Simulation summary

r2SCAN+rVV10 gives C12H8AgF6N6P (space group P-1) an elastic constant (C24) of 0.4 GPa, an elastic constant (C25) of -7.9 GPa, an elastic constant (C26) of 1.3 GPa, an elastic constant (C34) of 2.1 GPa, an elastic constant (C35) of 1.7 GPa and an elastic constant (C36) of -0.1 GPa. r²SCAN gives Ti₅IrZn₂ (space group I4/mmm, No. 139) an elastic constant (C11) of 249 GPa, an elastic constant (C12) of 85.7 GPa, an elastic constant (C13) of 116 GPa, an elastic constant (C33) of 172 GPa, an elastic constant (C44) of 79.6 GPa and an elastic constant (C66) of 42.7 GPa. r²SCAN predicts that BaGaSi (space group P6̄m2, No. 187) has an elastic constant (C11) of 124 GPa, an elastic constant (C12) of 26.5 GPa, an elastic constant (C13) of 24.0 GPa, an elastic constant (C33) of 93.0 GPa and an elastic constant (C44) of 40.6 GPa. r2SCAN+rVV10 gives CuBr2·4H2O (space group P21/c) an elastic constant (C44) of 14.3 GPa, an elastic constant (C55) of 10.5 GPa, an elastic constant (C66) of 9.3 GPa, an elastic constant (C15) of -5.2 GPa, an elastic constant (C25) of -2.9 GPa and an elastic constant (C35) of 0.0 GPa. r²SCAN gives Mg2ZnIn3 (space group Cm) an elastic constant (C44) of 9.3 GPa, an elastic constant (C55) of 9.7 GPa, an elastic constant (C66) of 10.7 GPa, an elastic constant (C15) of 0.6 GPa, an elastic constant (C25) of 8.6 GPa and an elastic constant (C35) of 0.7 GPa. r²SCAN predicts that YMgCu2 (space group P63/mmc) has an elastic constant (C11) of 107 GPa, an elastic constant (C12) of 59.5 GPa, an elastic constant (C13) of 58.6 GPa, an elastic constant (C33) of 115 GPa and an elastic constant (C44) of 34.4 GPa. r²SCAN gives Ta₂Au (space group P4₂/mnm, No. 136) an elastic constant (C11) of 377 GPa, an elastic constant (C12) of 169 GPa, an elastic constant (C13) of 110 GPa, an elastic constant (C33) of 437 GPa, an elastic constant (C44) of 71.5 GPa and an elastic constant (C66) of 85.5 GPa. r2SCAN+U+rVV10 gives RbTiI₃ (space group P1, No. 1) an elastic constant (C44) of 6.3 GPa, an elastic constant (C55) of 3.3 GPa, an elastic constant (C66) of 3.3 GPa, an elastic constant (C14) of 0.0 GPa, an elastic constant (C15) of -0.2 GPa and an elastic constant (C16) of 0.2 GPa. r2SCAN+rVV10 predicts that C₁₄H₁₆MnN₂O₆ (space group P2₁/c, No. 14) has an elastic constant (C46) of -1.1 GPa. r²SCAN gives Mg₂RhAu₃ (space group Pm, No. 6) an elastic constant (C11) of 155 GPa, an elastic constant (C12) of 80.0 GPa, an elastic constant (C13) of 114 GPa, an elastic constant (C22) of 201 GPa, an elastic constant (C23) of 94.1 GPa and an elastic constant (C33) of 169 GPa. r²SCAN predicts that Ta3V2Mo3 (space group Immm) has an elastic constant (C11) of 386 GPa, an elastic constant (C12) of 145 GPa, an elastic constant (C13) of 145 GPa, an elastic constant (C22) of 344 GPa, an elastic constant (C23) of 180 GPa and an elastic constant (C33) of 349 GPa. r²SCAN predicts that La₂Pd₄CuZn₃ (space group P4̄m2, No. 115) has an elastic constant (C11) of 124 GPa, an elastic constant (C12) of 81.1 GPa, an elastic constant (C13) of 96.2 GPa, an elastic constant (C33) of 132 GPa, an elastic constant (C44) of 22.7 GPa and an elastic constant (C66) of 22.4 GPa.